Computed values

Task: estimate the DFT-HSE06 result for a germanium dangling bond with three germanium neighbors after chlorine addition, close to the interface of Al2O3 with Ge(001) (0.5 Å deep in Ge, interface 2, bottom Ge(001)/Al2O3 interface) (remark: one site in one model; shallow levels aren't counted; a lower structure may be missing).
Answer: stable charge state throughout the Ge band gap 0.00 e

Task: estimate the DFT-HSE06 result for a Ge dangling bond (backed by two O and one Ge) with added F near the interface of GeO2 on Ge(001) (model 2) (1.2 Å deep in a-GeO2, measured from interface 1) (remark: one site in one model; shallow levels aren't counted; a lower structure may be missing).
Answer: stable charge state throughout the Ge band gap 0.00 e

Q: What does HISS give for a Ge dangling bond (backed by two Ge and one O) with added OH near the interface of HfO2 on Ge(001) (0.3 Å deep in Ge, interface 2, bottom Ge(001)/HfO2 interface) (remark: one site in one model; shallow levels aren't counted; a lower structure may be missing; the passivant also bonds to other atoms; includes a wider rearrangement of the stack)?
A: The stable charge state throughout the Ge band gap is 0.00 e.